We ran DFT (r2SCAN) on cubic Rb₄CdU₃O₁₂ [Im3̄m] and found that its electrons per atom (filled shells, Rb 4p) is 5.9, its band centre from the valence band top (filled shells, Rb 4p) is -8.87 eV, its electrons per atom (filled shells, Cd 4d) is 9.9, its band centre from the valence band top (filled shells, Cd 4d) is -6.68 eV, its electrons per atom (filled shells, U 6d) is 1.7 and its band centre from the valence band top (filled shells, U 6d) is -2.98 eV.
When hexagonal Sc₃RuRh₂Ga₃ [P6̄2m] is calculated with DFT (r2SCAN) (remark: metallic, and in good metals electrons carry most of the heat), the electronic thermal conductivity by Wiedemann Franz at 300 K is 11 W/(m K), the bulk over shear modulus is 4.06, the longitudinal sound speed is 4.86 km/s, the transverse sound speed is 2.09 km/s, the mean sound speed is 2.36 km/s, the Debye temperature is 276 K and the minimum lattice thermal conductivity is 0.78 W/(m K).
When tetragonal Zn₃Al₂Cr₁₂Se₂₄ [I4̄m2] is calculated with hybrid DFT (HSE06), the calculated band gap is 1.25 eV.
We ran DFT (r2SCAN) on tetragonal HfRh₄Zn₃ [P4/mmm] and found that its nearest neighbours (Rh–Zn) is 2.60 Å and its nearest neighbours (Hf–Rh) is 2.68 Å.
When triclinic C₁₀H₁₃CuN₃O₇ [P1̄] is calculated with r²SCAN+rVV10, the nearest neighbours (H–O) is 0.97 Å, the nearest neighbours (N–H) is 1.04 Å, the nearest neighbours (H–C) is 1.08 Å, the nearest neighbours (C–O) is 1.23 Å, the nearest neighbours (N–C) is 1.33 Å and the nearest neighbours (N–Cu) is 1.96 Å.
When orthorhombic ScAuGa [Pnma] is calculated with DFT (r2SCAN), the wavelength (dip in reflectance) is 420 nm and the reflectance (dip in reflectance) is 41 %.
When orthorhombic Mn₃Ga₂Al [Cmmm] is calculated with DFT (r2SCAN), the elastic constant (C11) is 187 GPa, the elastic constant (C12) is 54.4 GPa, the elastic constant (C13) is 71.9 GPa, the elastic constant (C22) is 187 GPa, the elastic constant (C23) is 71.2 GPa and the elastic constant (C33) is 138 GPa.
We ran DFT (r2SCAN) on MgZnGa6 [P4/mmm] and found that its resistivity times mean free path along worst axis is 8.79 ×10⁻¹⁶ Ω m².
We ran DFT (r2SCAN) on VAs [P-6m2] and found that its mean Bader basin volume (V) is 10.8 Å³ and its mean Bader basin volume (As) is 19.2 Å³.
When hexagonal TiNbSn [P6₃/mmc] is calculated with DFT (r2SCAN), the interband ε2 (0.5 eV) is 38, the interband ε2 (0.75 eV) is 37, the interband ε2 (1 eV) is 36, the interband ε2 (1.25 eV) is 31, the interband ε2 (1.5 eV) is 29 and the interband ε2 (2 eV) is 22.
We ran DFT (r2SCAN) on rhombohedral Na₂Ag₃Cd [R3̄m] and found that its reflectance (450 nm) is 82 %, its reflectance (550 nm) is 86 %, its reflectance (633 nm) is 86 % and its reflectance (650 nm) is 86 %.
We ran r²SCAN+U+rVV10 shifted to the HSE06 gap on rhombohedral Li₂MnGeBr₆ [R3] and found that its onset of direct absorption at 1 per μm is 3.94 eV, its calculated onset above band gap is 0.14 eV, its onset of direct absorption at 10 per μm is 4.04 eV, its direct absorption at 589 nm is 0.00 per μm and its efficiency of an ideal solar cell 0.5 μm thick by direct absorption is 0.1 %.
When CuV3O8 [P-1] is calculated with DFT (r2SCAN), the shear modulus is 38.5 GPa, the Young's modulus is 94.6 GPa, the Poisson ratio is 0.23, the density is 3.79 g/cm³, the hydrostatic bulk modulus is 35.3 GPa and the universal anisotropy index is 3.9.
We ran DFT (r2SCAN) on orthorhombic Mg₂Al [Cmcm] and found that its field gradient Vzz (Al) is 0.98 ×10²¹ V/m², its field gradient's asymmetry (Al) is 0.19, its quadrupole coupling size (Al) is 3.47 MHz and its highest NQR line (Al) is 1.03 MHz.
When hexagonal Mo₂P₃ [P6̄m2] is calculated with DFT (r2SCAN), the plasma frequency is 2.72 eV, the rms Fermi velocity is 4.81 ×10⁵ m/s, the resistivity times mean free path is 34.3 ×10⁻¹⁶ Ω m², the lowest plasma frequency is 0.75 eV, the highest plasma frequency is 3.29 eV and the resistivity times mean free path along best axis is 24.1 ×10⁻¹⁶ Ω m².
When monoclinic Mn₂Ti₃S₈ [C2/m] is calculated with DFT (r2SCAN), the mean Bader charge (Mn) is 1.30 e, the mean Bader charge (Ti) is 1.86 e and the mean Bader charge (S) is -1.02 e.